compound & space group & case & method & result \\
\hline
SrNi$_4$Si$_4$ & P4$_2$/nmc & - & DFT-r2SCAN & ΔH$_f$ -0.48 eV atom⁻¹ \\
CsNaO & P4/nmm & - & DFT-r2SCAN & cell volume per atom 21.4 Å^3/atom \\
ScMnCoRh & F-43m & - & DFT-r2SCAN & volumetric mass density 7.54 g cm⁻³; atomization energy per atom 4.82 eV atom⁻¹; DOS at the Fermi level 0.60 per eV per atom \\
Mg$_4$Ir$_4$SiC & C2 & spin-restricted & DFT-r2SCAN & elastic shear modulus 49 GPa; Young's modulus (Y) 130 GPa \\
LaY$_2$GaO$_6$ & Cmc2$_1$ & - & the RPA on formation and cohesion (on PBEsol's orbitals) & RPA formation energy -3.38 eV atom⁻¹ \\
NbNiB$_2$ & Pnma & - & DFT-PBE & cell volume per atom 9.7 Å^3/atom \\
MoFeCo$_4$Ga$_2$ & P4/mmm & - & DFT-r2SCAN & cell volume per atom 12.0 Å^3/atom \\
CaNiF$_5$ & P-1 & - & r2SCAN+U & cell volume per atom 13.6 Å^3/atom \\